GGA-PBEsol predicts that trigonal HfZrO (P31m) has an electrical resistivity due to phonon scattering at 300 K along the least resistive direction of 25.53 μΩ·cm, a resistivity anisotropy ρ_max/ρ_min of 2.59, a phonon-limited electrical resistivity at 77 K from the Ziman formula of 5.87 μΩ·cm, a temperature coefficient of the phonon-limited resistivity at 300 K of 0.384 % per K, a Drude scattering time τ at 300 K of 16.4 fs and a plasma frequency (PBEsol) of 2.63 eV.
r²SCAN+rVV10 predicts that monoclinic Cd2Sn2SbP3 (C2) has a magnetization M of 0.00 μB per atom.
r²SCAN predicts that tetragonal Hf6Ni5Sb8 (I-4) has a magnetization M of 0.00 μB per atom.
r²SCAN+U gives ZnFeO(PO4) (Cc) a cell volume per atom of 11.6 Å³/atom.
r²SCAN+rVV10 gives cubic MnHf4S8 (F-43m) a ρ of 6.10 g/cm^3, a ΔE vs. competing phases of 16 meV per atom, a cohesive energy per atom of 5.89 eV per atom and a DOS at EF of 0.46 per eV per atom.
r²SCAN gives the (101) face of orthorhombic PbSc2Te4 (Pnma) a surface energy of 0.46 J m-2.
HSE gives monoclinic Sb2TeO8 (P2_1/c) a calculated bandgap energy of 2.46 eV.
GGA-PBEsol predicts that C40 VSi2 (P6_422) has a formation enthalpy of -0.59 eV per atom. Measurements on it find a formation enthalpy of -125.6 kJ/mol (hexagonal).
r²SCAN gives the (20-1) face of monoclinic Lu2O3 an E_vac − E_VBM of 6.51 eV.
Boltzmann equation in PET-MAD, on a structure that the potential relaxed and DFT didn't gives cubic Cs4SnTe4 (P-43n) (temperature: 300) a ratio of coherences' conductivity κC to total lattice thermal conductivity at 300 K (Boltzmann equation, machine-learned force field) of 39.91 %, a Γ_4ph/Γ_total of heat-carrying modes (300 K, BTE, ML potential) of 6.7 %, a Λ at κ_cum/κL = 0.5 (MLP-based phonon BTE, 300 K) of 21.9 nm, a phonon thermal conductivity along a at 300 K from the BTE with MLIP force constants of 0.34 W m⁻¹ K⁻¹, a lattice thermal conductivity κb at 300 K from BTE calculations with an ML potential of 0.34 W m⁻¹ K⁻¹ and a lattice contribution to the c-axis thermal conductivity at 300 K from Boltzmann transport theory with a machine learning potential (MLP) of 0.34 W m⁻¹ K⁻¹.
GGA-PBEsol predicts that monoclinic MnIrP8 (C2/c) has a cell volume per atom of 15.1 Å³/atom.
r²SCAN gives tetragonal Ti3NbC4 (I4/mmm) a magnetization M of 0.00 μB per atom.
r²SCAN, quasi-harmonic to first order predicts that L10 NiCu (P4/mmm) has a mean linear thermal expansion coefficient at 300 K from r2SCAN of 13.0 10⁻⁶/K, an average linear thermal expansion coefficient from 300 to 1000 K calculated with r2SCAN of 14.0 10⁻⁶/K, a r2SCAN-calculated mean Grüneisen constant at 300 K of 1.99 and a r2SCAN thermal pressure coefficient at 300 K of 7.21 MPa/K.
r²SCAN predicts that the (110) surface of LiPN2 (I-42d) has a surface energy of 2.08 J m-2.
strained cells' levels (r²SCAN, without spin-orbit coupling) predicts that monoclinic Te8S (C2) (temperature: 600, bands: hse06, carriers: holes, doping: 19) has a deformation potential E_def of the valence band of 2.4 eV.
r²SCAN gives Zr8Re (R-3) a ρ(300 K) of 140.1 μΩ·cm.
r²SCAN+U predicts that layered LiCoO2 (R-3m) has a calculated bandgap energy of 2.86 eV.
r²SCAN predicts that Sc2AlTi4Ge2N10 (P-3m1) has a magnetization M of 0.00 μB per atom.
r²SCAN gives monoclinic Ga2Nb4O13 (C2/m) an ε∞ of 4.48, a wavenumber of the softest optical phonon of 51 cm-1, a highest phonon frequency at Γ with the non-analytical term correction of 1001 cm-1, a greatest of the three principal refractive indices of 2.15 and a maximum principal-axis Born charge Z* for Nb of 7.28 e.
r²SCAN+rVV10 predicts that tetragonal NaSbTeO6 (P4_2nm) has a ρ of 5.88 g/cm^3 and a cohesive energy per atom of 4.07 eV per atom.
r²SCAN predicts that the (20-25) face of rhombohedral Ta3N (R-3c) has a surface energy of 2.80 J m-2.
the Bethe-Salpeter equation (on r²SCAN's bands) gives monoclinic PbTi2O6 (C2/m) a S1 exciton binding energy (BSE) of 0.219 eV, a singlet–triplet energy gap ΔEST of 23.8 meV and an energy spacing from the lowest singlet exciton (S1) to the first nondark one of 111 meV.
vdW-DF-cx predicts that orthorhombic TaOBr2 (Pmmn) has a calculated bandgap energy of 0.83 eV.
r²SCAN predicts that tetragonal Nb2S (P4/mmm) has a root-mean-square band velocity at EF of 3.71 10⁵ m/s, a ħω_p,a of 4.04 eV, a b-axis plasma frequency of 4.04 eV and an unscreened plasma frequency along c of 1.75 eV.
fully quasi-harmonic phonons in HSE06 (with r²SCAN's k-mesh correction) predicts that 2H delafossite CuAlO2 has an average linear thermal expansion coefficient at 300 K (HSE06, full QHA) of 6.4 10⁻⁶/K. Measurements on CuAlO2 (delafossite, R-3m) find a linear thermal expansion coefficient of 4.1 10⁻⁶/K (along c).
HSE gives rhombohedral NaIrO2 (R-3m) a calculated bandgap energy of 3.21 eV.
r²SCAN gives tetragonal TlAuS (P4_2/nmc) a ρ of 8.73 g/cm^3, a ΔE vs. competing phases of 39 meV per atom and a cohesive energy per atom of 3.12 eV per atom.
strained cells' stresses (r²SCAN) gives Bi6PoO12 (R-3) (temperature: 900, bands: hse06, carriers: electrons, doping: 19) a longitudinal elastic modulus (AMSET input) of 105 GPa.
r²SCAN predicts that cubic NiBeSi (F-43m) has a shear modulus of 39 GPa and a Young's modulus of 107 GPa.
r²SCAN predicts that Li2MgTiO4 (Pmn21) has a static εr of 6.8. Experiment gives Li2MgTiO4 (rock salt structure, Fm-3m) a static permittivity of 17.25 (ceramic, at about 9.86 GHz, sintered at 1360 C).
Boltzmann equation in PET-MAD, on a structure that the potential relaxed and DFT didn't gives hexagonal K3Cu7O5 (P-62c) (temperature: 300) a ratio of coherences' conductivity κC to total lattice thermal conductivity at 300 K (Boltzmann equation, machine-learned force field) of 21.44 %, a Γ_4ph/Γ_total of heat-carrying modes (300 K, BTE, ML potential) of 15.3 %, a Λ at κ_cum/κL = 0.5 (MLP-based phonon BTE, 300 K) of 15.2 nm, a phonon thermal conductivity along a at 300 K from the BTE with MLIP force constants of 1.35 W m⁻¹ K⁻¹, a lattice thermal conductivity κb at 300 K from BTE calculations with an ML potential of 1.35 W m⁻¹ K⁻¹ and a lattice contribution to the c-axis thermal conductivity at 300 K from Boltzmann transport theory with a machine learning potential (MLP) of 0.99 W m⁻¹ K⁻¹.
r²SCAN gives the (310) face of cubic VW (Pm-3m) a surface energy of 3.49 J m-2.